Computed values

## MnCo5Al4 (space group P4/mmm), neutral Co vacancy (site 1 of 3), 40-atom cell
r2SCAN meta-GGA results
mean outward relaxation of the nearest neighbours around the defect: -0.023 Å
largest displacement of a host atom: 0.030 Å

## CdZn3STe3 (space group Pmm2), neutral Te vacancy (next to 2 Cd and 2 Zn), 32-atom cell
r2SCAN meta-GGA results
mean outward relaxation of the nearest neighbours around the defect: -0.157 Å
largest displacement of a host atom: 0.872 Å

## Na4CoO4 (space group P-1, #2), neutral sodium vacancy (V_Na) (site 3 of 4), 36 atoms per supercell
r2SCAN meta-GGA results
remark: not the ground state
mean outward relaxation of the nearest neighbours around the defect: 0.299 Å
largest displacement of a host atom: 0.765 Å

## Mg2Ga3AlO8 (space group R3m, #160), neutral oxygen vacancy (V_O) (next to 1 Al and 3 Ga), 28 atoms per supercell
r2SCAN meta-GGA results
mean outward relaxation of the nearest neighbours around the defect: 0.004 Å
largest displacement of a host atom: 0.100 Å